First-principles data

Ga3AlAs4 (space group Cm, no. 8) (+1.5% uniaxial strain along [001]) was studied in PBEsol, where its total energy per atom referenced to zero strain equals 1.408 meV/atom and its longitudinal stress in uniaxial tension (+) or compression (−) equals 1.342 GPa.
Within SevenNet-0 (machine-learned potential), MoPtNi (space group Imm2, no. 44) (-2% uniaxial strain along [001]) is found to have a total energy per atom referenced to zero strain of 2.384 meV/atom and a longitudinal stress in uniaxial tension (+) or compression (−) of -2.846 GPa.
Mg2ZnO3 (space group Immm, no. 71) (+4.5% biaxial strain in the (001) plane) was studied in PBEsol, where its total energy per atom referenced to zero strain equals 38.94 meV/atom and its average in-plane normal stress (+ tensile, − compressive) equals 14.07 GPa.
Within PET-MAD-S 1.6 (machine-learned potential), In3GaSb4 (space group R3m, no. 160) (+2.25% uniaxial strain along [0001]) is found to have a total energy per atom referenced to zero strain of 3.801 meV/atom and a longitudinal stress in uniaxial tension (+) or compression (−) of 1.628 GPa.